Calculated properties

Compound	Space group	System	Theory	Computed energy band gap [eV]
PtHf2Se4Te2	Cm	-	HSE06+D3(BJ)	0.72
SnCaNa2STe3	Cm	+3% equibiaxial strain in (100)	B3LYP	2.05
LaCaBa10	I4/mmm	(100)-plane biaxial strain: +2%, cell clamped out of plane	DFT-PBEsol	0.00
SiBr2Cl	C2/m	at 1.5 GPa	GLLB-SC	6.72